Simulation summary

r2SCAN+SOC predicts that tetragonal HfNi$_6$Sb (P4/mmm) has a mean density of states in a window of roughly ±0.2 eV centred on E$_F$ of 0.467 states/eV per atom.

MACE-MPA-0 (machine-learned potential) predicts that tetragonal SrMgO$_2$ (P4/mmm) (remark: without LO-TO splitting) has a top zone-centre optical mode of 454 cm-1.

r²SCAN predicts that rhombohedral SrMg$_2$TeO$_6$ (R$\bar{3}$) (external pressure of 2.5 GPa) has a lowest zone-center optical phonon frequency (negative if imaginary) of 103.4 cm-1, a mean clamped-ion dielectric constant of 3.184, an isotropically averaged refractive index n(λ → ∞) of 1.784 and an optical birefringence (extraordinary minus ordinary) of 0.047.

MACE-MPA-0 (machine-learned potential) gives tetragonal AlRh$_2$Si (P4/mmm) an elastic stiffness coefficient c$_{44}$ of 80.30 GPa, a Poisson's ratio (Voigt–Reuss–Hill average) of 0.361, an isotropic aggregate V$_P$ of 6.044 km/s, a shear sound speed (polycrystalline) of 2.821 km/s and a Debye characteristic temperature from elastic data of 399.8 K.

GGA-PBEsol predicts that Mg4Rh3Ni (R-3m) has a resistivity ρ at 300 K of 5.4 μΩ·cm.

PET-OMat-S (machine-learned potential) gives hexagonal TiAgIn (P6$_3$/mmc) (remark: without LO-TO splitting) a top zone-centre optical mode of 185 cm-1.

HSE predicts that orthorhombic SiSnGe$_2$O$_8$ (Imm2) has a calculated E$_g$ (direct) of 3.865 eV.

GGA-PBEsol gives Ca4BiTe2Br (I4/mmm) (remark: without LO-TO splitting) a top zone-centre optical mode of 183 cm-1.

r²SCAN predicts that TiAg5 (P-62m) has a resistivity ρ at 300 K of 26.7 μΩ·cm.

Measurements on SrO (NaCl structure, Fm-3m) find a smallest direct gap of 5.79 eV (2 K, at X). HSE predicts that SrO (P63/mmc) has a calculated E$_g$ (direct) of 4.005 eV.

r2SCAN+D3(BJ) predicts that trigonal Hf$_2$SnS$_2$Se$_4$ (P3m1) (biaxially strained by +3% in the (0001) plane) has a (0001) out-of-plane strain of -1.712 %.

GGA-PBEsol gives Cd2Hg2Se3Te (R3m) a calculated E$_{gap}$ of 0.00 eV.